Computed values

a free-standing (010) film of 6 cation layers cut from monoclinic (P21/c) HfO2, with 2 HCl taken up on each face per 26 Å² cell by LDA on r2SCAN+rVV10 geometries (remark: not checked against measurements; sensitive to the arrangement of H) -> absolute vacuum-level difference between the two surfaces 0.00 eV
a free-standing (111) film of 5 cation layers cut from monoclinic (P21/c) Hf0.5Zr0.5O2, Hf and Zr in alternate planes, with 1 NH3 taken up on each face per 49 Å² cell by r2SCAN+rVV10 (remark: not checked against measurements; sensitive to the arrangement of H) -> absolute vacuum-level difference between the two surfaces 0.02 eV, change in ionization potential relative to the bare film (from the bulk VBM, averaged over both surfaces) -1.19 eV
isolated slab of 8 cation layers cleaved from bulk α-Al2O3 (corundum, R-3c) along the (01-12) plane, planes indexed using lattice constants 4.8, 4.8, 13.0 Å, after adsorption of 2 H2O on each face of the 24 Å² cell by r2SCAN on r2SCAN+rVV10 geometries (remark: not checked against measurements; sensitive to the arrangement of H) -> absolute vacuum-level difference between the two surfaces 0.01 eV
a free-standing (11-20) film of 10 cation layers cut from wurtzite (P63mc) GaN, with 1 HF taken up on each face per 29 Å² cell by LDA on r2SCAN+rVV10 geometries (remark: not checked against measurements; sensitive to the arrangement of H) -> absolute vacuum-level difference between the two surfaces 0.00 eV
slab model of the orthorhombic Pbcn ZrO2 (110) surface (free-standing, 4 cation layers), planes indexed using lattice constants 5.0, 5.6, 5.2 Å, after adsorption of 3 H2O on each face of the 39 Å² cell by PBEsol on r2SCAN+rVV10 geometries (remark: not checked against measurements; the Pbcn crystal isn't quite a minimum; it may have no barrier to the lower form; some molecules are loosely bound and turn easily; sensitive to the arrangement of H; only metastable) -> absolute vacuum-level difference between the two surfaces 0.00 eV
free-standing rutile (P42/mnm) TiO2(101) slab with 6 cation layers, cell: 2×1, cell area: 50 Å², NH3 uptake: 1 per face per cell by LDA on r2SCAN+rVV10 geometries (remark: not checked against measurements; sensitive to the arrangement of H) -> absolute vacuum-level difference between the two surfaces 0.00 eV
a free-standing (100) film of 6 cation layers cut from β (C2/m) Ga2O3, indexed on a 12.2 × 3.0 × 5.8 Å cell, 2×1 cell, with 1 H2O taken up on each face per 35 Å² cell by PBEsol on r2SCAN+rVV10 geometries (remark: not checked against measurements; sensitive to the arrangement of H) -> absolute vacuum-level difference between the two surfaces 0.01 eV
(110)-cut slab of B1-MgO (Fm-3m) with 10 cationic layers and vacuum on both sides, cell: 2×2, cell area: 50 Å², HF uptake: 2 per face per cell by r2SCAN on r2SCAN+rVV10 geometries (remark: not checked against measurements; sensitive to the arrangement of H) -> absolute vacuum-level difference between the two surfaces 0.00 eV
free-standing fluorite (Fm-3m) CeO2(111) slab with 5 cation layers, 7 H2O adsorbed on each surface per 51 Å² cell by r2SCAN on r2SCAN+rVV10 geometries (remark: not checked against measurements; some molecules are loosely bound and turn easily; sensitive to the arrangement of H) -> absolute vacuum-level difference between the two surfaces 0.00 eV
free-standing wurtzite (P6_3mc) AlN(11-20) slab with 10 cation layers, 3 HF adsorbed on each surface per 27 Å² cell by LDA on r2SCAN+rVV10 geometries (remark: not checked against measurements; sensitive to the arrangement of H) -> absolute vacuum-level difference between the two surfaces 0.01 eV
free-standing wurtzite (P6_3mc) ZnO(10-10) slab with 6 cation layers, cell: 2×1, cell area: 34 Å², H2O uptake: 2 per face per cell by LDA on r2SCAN+rVV10 geometries (remark: not checked against measurements; sensitive to the arrangement of H) -> absolute vacuum-level difference between the two surfaces 0.00 eV